First-principles data

r²SCAN run on nickel gallium boride (Ni3GaB) (P6_3/mmc) finished: bare intraband plasma frequency ħω_p = 4.16 eV, smallest principal Drude plasma energy ħω_p = 4.02 eV, energy of the lowest plasmon mode = 17.21 eV, localised surface plasmon Q factor (−ε_1/ε_2) for 633 nm light = 0.13, absorptance averaged over the solar spectrum in the opaque limit = 44 %, luminous transmittance of a 10 nm thick film = 37 %
r2SCAN+rVV10 run on rubidium neodymium actinium telluride (Rb3NdAc2Te6) (C2/m) finished: n-type DOS effective mass = 1.2 m₀, effective density of states in the conduction band at 300 K = 3.3e+19 cm^-3, spacing of the two lowest CBs = 0.24 eV, hole effective mass m_p* = 0.78 m₀, hole density-of-states effective mass = 1.4 m₀, effective density of states for holes at T = 300 K = 4.1e+19 cm^-3
r²SCAN run on GdNi2B2C (I4/mmm) finished: C11 = 300 GPa, C12 = 136 GPa, C13 = 144 GPa, C33 = 264 GPa, C44 = 66.2 GPa, C66 = 136 GPa
r2SCAN+rVV10 run on CuC2S2O6F6 (P-1) finished: in-plane conduction-band effective mass = 31 m₀, n-type DOS effective mass = 19 m₀, effective density of states in the conduction band at 300 K = 2.1e+21 cm^-3, E(next same-spin CB) − E(lowest CB) = 4.81 eV, hole effective mass m_p* = 8.7 m₀, in-plane hole mass = 5.8 m₀
r²SCAN run on thallium indium chromium oxide (TlInCr2O8) (C2/m) finished: V_zz at the Cr nucleus = 1.19 ×10²¹ V/m², η_Q(Cr) = 0.77, Cr NQCC (absolute value) = 4.31 MHz, highest NQR transition frequency for Cr = 2.36 MHz
r2SCAN+U run on NiPtTeO6 (P4_2nm) finished: calculated bandgap energy = 1.0 eV
r2SCAN+rVV10 run on strontium magnesium bromide (SrMgBr4) (P2/m) finished: mean Sr Bader volume = 19.2 Å3, mean Mg Bader volume = 6.2 Å3, mean Br Bader volume = 40.4 Å3
r²SCAN run on scandium hafnium zirconium oxide (Sc2HfZrO) (P4/mmm) finished: reflectance at 450 nm = 51 %, reflectance at 550 nm = 55 %, reflectance at 633 nm = 57 %, reflectance at 650 nm = 58 %
r²SCAN run on potassium promethium samarium oxide (K3Pm2SmO6) (C2/m) finished: energy separation between the two highest valence bands = 0.00 eV
r²SCAN run on Mg4Ru intermetallic (I4/m) finished: avg. Im ε_inter for λ from 800 to 2500 nm = 29
r²SCAN run on Zr6IrSn (Pm-3) finished: calculated density = 8.51 g/cm³
r2SCAN shifted to the HSE06 gap run on CeCuOSe (P4/nmm) finished: n_∞ = 2.46, ion-clamped dielectric constant = 6.05, index of refraction at 589 nm = 2.59, long-wavelength birefringence = 0.079, birefringence at 589 nm = 0.098, direct absorption edge (α = 1 μm⁻¹) = 2.57 eV
r²SCAN run on BaCaNi4Si2 (P-6m2) finished: mean net atomic charge of Ba from Bader analysis = 1.15 e, mean net atomic charge of Ca from Bader analysis = 1.40 e, mean net atomic charge of Ni from Bader analysis = -0.56 e, mean net atomic charge of Si from Bader analysis = -0.15 e
r²SCAN run on Fe2PtGa intermetallic (P4/mmm) finished: DOS at E_F with SOC = 0.57 per eV per atom
r²SCAN run on strontium zirconium oxide (SrZrO3) (P4/mbm) finished: r2SCAN band gap before spin-orbit correction = 3.84 eV
r²SCAN run on Nb3Zn3C (Fd-3m) finished: V_zz at the Nb nucleus = -14.1 ×10²¹ V/m², η_Q(Nb) = 0.11, Nb NQCC (absolute value) = 109 MHz, highest NQR transition frequency for Nb = 18.2 MHz, V_zz at the C nucleus = -0.18 ×10²¹ V/m², η_Q(C) = 0.00
r2SCAN+rVV10 run on C9H8N2O (P2_1) finished: formation energy per atom = -0.1 eV atom⁻¹
r2SCAN+U run on calcium cobalt oxide (Ca4CoO6) (R-3c) finished: electron effective mass = 7.40 m₀
r²SCAN run on La3Mg4Al2 intermetallic (C2/m) finished: mean net atomic charge of La from Bader analysis = 0.92 e, mean net atomic charge of Mg from Bader analysis = 0.59 e, mean net atomic charge of Al from Bader analysis = -2.38 e
r²SCAN run on LaScGa6 intermetallic (P4/mmm) finished: real dielectric function ε_1(633 nm) = -17, ε_2 at 633 nm = 33
r²SCAN run on Sc3Co2 intermetallic (C2/m) finished: magnetic moment per atom = 0.0 μ_B/atom
r²SCAN run on V6RuIr5 intermetallic (Cmmm) finished: mean V Bader volume = 9.2 Å3, mean Ru Bader volume = 16.5 Å3, mean Ir Bader volume = 18.6 Å3
r²SCAN run on Y6As2PS3 (C2/m) finished: spectral position of the reflectivity minimum = 660 nm, reflectance at the dip = 3 %
r²SCAN run on lanthanum nickel rhodium germanide (La2Ni3RhGe4) (P-4m2) finished: electronic DOS at the Fermi energy = 0.53 per eV per atom
r²SCAN run on Sc4RhPd2Zn intermetallic (R-3m) finished: Sc 3d PDOS at E_F (states/eV/Sc atom) = 0.57, Rh 4d PDOS at E_F (states/eV/Rh atom) = 0.25, Pd 4d PDOS at E_F (states/eV/Pd atom) = 0.23, Zn 3d PDOS at E_F (states/eV/Zn atom) = 0.009
r2SCAN+U run on Ni3TeO8 (P2) finished: calculated bandgap energy = 0.0 eV
r²SCAN run on bismuth indium iridium oxide (BiInIrO6) (P-31c) finished: electron occupation of the 6s subshell per bismuth atom = 1.8, DOS-weighted average of E − E_F over occupied Bi 6s states = -8.82 eV, electron occupation of the 6p subshell per bismuth atom = 1.2, DOS-weighted average of E − E_F over occupied Bi 6p states = -4.51 eV, electron occupation of the 5s subshell per indium atom = 0.5, DOS-weighted average of E − E_F over occupied In 5s states = -5.49 eV
r²SCAN run on thulium cobalt silicide (TmCo2Si2) (I4/mmm) finished: real dielectric function ε_1(633 nm) = -3.4, ε_2 at 633 nm = 15
r²SCAN run on ScCu2Zn9 intermetallic (I4_1/amd) finished: bare intraband plasma frequency ħω_p = 4.25 eV, smallest principal Drude plasma energy ħω_p = 3.70 eV, energy of the lowest plasmon mode = 12.57 eV, localised surface plasmon Q factor (−ε_1/ε_2) for 633 nm light = 0.18, absorptance averaged over the solar spectrum in the opaque limit = 35 %, luminous transmittance of a 10 nm thick film = 17 %
r2SCAN + SOC run on C5H3N3OS (C2/c) finished: spin splitting of the valence band = 0.00 meV, linear spin-splitting coefficient for holes = 0.00 eV Å, conduction-band spin splitting = 0.00 meV, spin-splitting parameter α of the conduction band = 0.00 eV Å
r²SCAN run on L12 ZrRh3 finished: B_0 = 230 GPa
r2SCAN+rVV10 run on Ir(HF2)F4 (C2/m) finished: electron effective mass = 22.00 m₀